Crystal	Space group	Case	Functional	Remark	Result
ordered Sc$_{0.5}$In$_{0.5}$N	#160	(0001)-plane biaxial strain: -1%	PET-MAD-S 1.6+D3(BJ) (machine-learned potential)	-	E(ε) − E(0) 2.489 meV atom⁻¹; mean in-plane stress (negative in compression) -2.751 GPa
GaAl$_2$As$_3$	#119	under uniaxial strain of +2% in the [001] direction	PBEsol	-	E(ε) − E(0) 2.118 meV atom⁻¹; uniaxial normal stress (compression negative) 1.538 GPa
Ag$_2$CdSiSe$_4$	#121	under uniaxial strain of -1% in the [001] direction	SevenNet-l3i5+D3(BJ) (machine-learned potential)	-	E(ε) − E(0) 0.184 meV atom⁻¹; uniaxial normal stress (compression negative) -0.224 GPa
PdPt$_5$Ag$_2$	#71	uniaxially strained by +1.6% along [001], zero transverse strain	PET-OMat-S (machine-learned potential)	-	E(ε) − E(0) 2.787 meV atom⁻¹; uniaxial normal stress (compression negative) 3.412 GPa
wurtzite MgSe	P63mc	-4.5% biaxial strain in the (10-10) plane, other dimensions held	PBEsol	-	E(ε) − E(0) 36.63 meV atom⁻¹; mean in-plane stress (negative in compression) -5.392 GPa
Fr$_2$WOCl$_5$	#107	(001)-plane biaxial strain: +3%	PET-MAD-S 1.6 (machine-learned potential)	-	E(ε) − E(0) 2.096 meV atom⁻¹; mean in-plane stress (negative in compression) 0.438 GPa
SrPdP	I41md	-1.5% uniaxial strain along [100], other dimensions held	MACE-MPA-0 (machine-learned potential)	-	E(ε) − E(0) 1.668 meV atom⁻¹; uniaxial normal stress (compression negative) -1.625 GPa
BSe	R-3m	+1% biaxial strain in the (0001) plane	MACE-MPA-0+D3(BJ) (machine-learned potential)	doubtful: it relaxed to a cell whose proportions differ from the given one's by over 8%	E(ε) − E(0) 2.393 meV atom⁻¹; mean in-plane stress (negative in compression) 2.043 GPa
TiCo2Pt	P4/mmm	-2.25% biaxial strain in the (001) plane	EAM (force field)	doubtful: it relaxed to a cell whose proportions differ from the given one's by over 8%	E(ε) − E(0) 6.445 meV atom⁻¹; mean in-plane stress (negative in compression) -3.606 GPa
ordered AlP$_{0.5}$As$_{0.5}$	#26	uniaxially strained by +1.5% along [100], zero transverse strain	PBEsol	-	E(ε) − E(0) 2.035 meV atom⁻¹; uniaxial normal stress (compression negative) 2.036 GPa
LiHSe	#9	under uniaxial strain of -1.6% in the [001] direction	r2SCAN	-	E(ε) − E(0) 0.375 meV atom⁻¹; uniaxial normal stress (compression negative) -0.413 GPa
Mn$_3$ZnC	#221	(110)-plane biaxial strain: +2.4%	HSE06	doubtful	E(ε) − E(0) 11.82 meV atom⁻¹
Pb3CdTe4	Pmmm	+2% biaxial strain in the (001) plane	GFN1-xTB (tight binding)	-	E(ε) − E(0) 11.21 meV atom⁻¹; mean in-plane stress (negative in compression) 2.889 GPa
GaTaO4	Cmmm	+1% uniaxial strain along [010]	r2SCAN	-	E(ε) − E(0) 0.760 meV atom⁻¹; uniaxial normal stress (compression negative) 2.374 GPa
metacinnabar (HgS)	-	under uniaxial strain of +1% in the [001] direction	optPBE-vdW	-	E(ε) − E(0) 0.145 meV atom⁻¹; uniaxial normal stress (compression negative) 0.181 GPa
CaMo$_2$O$_5$	#11	(100)-plane biaxial strain: -1.5%	HSE06	-	E(ε) − E(0) 5.137 meV atom⁻¹; mean in-plane stress (negative in compression) -4.337 GPa
YRu$_2$GeSi	#107	(001)-plane biaxial strain: +2%	PET-OMat-S (machine-learned potential)	-	E(ε) − E(0) 10.22 meV atom⁻¹; mean in-plane stress (negative in compression) 4.741 GPa
chalcopyrite AgInTe$_2$	-	(100)-plane biaxial strain: -1.6%	PBEsol	-	E(ε) − E(0) 2.270 meV atom⁻¹; mean in-plane stress (negative in compression) -0.694 GPa
RbTlCuAuI$_4$	#5	under uniaxial strain of -1% in the [100] direction	r2SCAN+D3(BJ)	-	E(ε) − E(0) 0.312 meV atom⁻¹; uniaxial normal stress (compression negative) -0.271 GPa
NaAlSe$_2$	#5	under uniaxial strain of -1.2% in the [010] direction	MACE-MPA-0 (machine-learned potential)	-	E(ε) − E(0) 0.329 meV atom⁻¹; uniaxial normal stress (compression negative) -0.240 GPa
hcp Au	#194	under uniaxial strain of -1% in the [11-20] direction	PBEsol	doubtful: the k-mesh, or the interpolation on it, may be too coarse	E(ε) − E(0) 0.788 meV atom⁻¹; uniaxial normal stress (compression negative) -1.598 GPa
HgZn7S6Te2	P3m1	+3% biaxial strain in the (0001) plane	PBEsol	-	E(ε) − E(0) 14.48 meV atom⁻¹; mean in-plane stress (negative in compression) 3.389 GPa
chalcopyrite CdGeAs$_2$	#122	uniaxially strained by +3% along [110], zero transverse strain	PBEsol	-	E(ε) − E(0) 7.059 meV atom⁻¹; uniaxial normal stress (compression negative) 2.934 GPa
BeZnSTe	#160	under uniaxial strain of +1.6% in the [0001] direction	PBEsol	-	E(ε) − E(0) 1.844 meV atom⁻¹; uniaxial normal stress (compression negative) 1.933 GPa
TeSe$_2$	#5	uniaxially strained by +1.6% along [010], zero transverse strain	optB86b-vdW	doubtful: it relaxed to a cell whose proportions differ from the given one's by over 8%	E(ε) − E(0) 0.769 meV atom⁻¹; uniaxial normal stress (compression negative) 0.614 GPa
VPd$_7$	#139	under uniaxial strain of -1% in the [110] direction	PET-OMAD-S (machine-learned potential)	-	E(ε) − E(0) 0.817 meV atom⁻¹; uniaxial normal stress (compression negative) -1.953 GPa
Sr$_2$ZnO$_3$	#62	(100)-plane biaxial strain: +2%	r2SCAN	-	E(ε) − E(0) 5.375 meV atom⁻¹; mean in-plane stress (negative in compression) 2.834 GPa
SiC	#24	(001)-plane biaxial strain: +0.5%	non-SCC DFTB (tight binding)	-	E(ε) − E(0) 0.600 meV atom⁻¹; mean in-plane stress (negative in compression) 1.622 GPa
BeCN2	I-4m2	+1.5% biaxial strain in the (001) plane	PET-OMat-S (machine-learned potential)	-	E(ε) − E(0) 2.340 meV atom⁻¹; mean in-plane stress (negative in compression) 2.531 GPa
SnSi$_2$Ge$_3$	#119	under uniaxial strain of +2% in the [001] direction	PBEsol	-	E(ε) − E(0) 2.636 meV atom⁻¹; uniaxial normal stress (compression negative) 1.837 GPa
Al$_3$PAsSb	#21	under uniaxial strain of -3% in the [010] direction	r2SCAN	-	E(ε) − E(0) 4.902 meV atom⁻¹; uniaxial normal stress (compression negative) -2.092 GPa
GdGa3O6	R3	-1.2% uniaxial strain along [0001]	PET-OMat-S (machine-learned potential)	-	E(ε) − E(0) 0.887 meV atom⁻¹; uniaxial normal stress (compression negative) -2.081 GPa